Simulation summary

LDA predicts that Co4FeRe3 in I4/mmm (remark: doubtful) has a net spin moment of 0.29 μB/atom.